HSE06 run on Cu2BaBP in I4mm, #107, same cell size and shape as BaIr2BP finished: calculated electronic band gap = 0.0 eV
r2SCAN run on InAlNi8Sc2 in Immm, #71 finished: theoretical density = 7.099 g/cc, mean NN distance = 2.428 Å, lattice constant a = 4.800 Å, unit-cell edge length b = 8.079 Å, c = 8.459 Å, mean nearest-neighbour (NN) distance of aluminum for a coordination number of 8 = 2.426 Å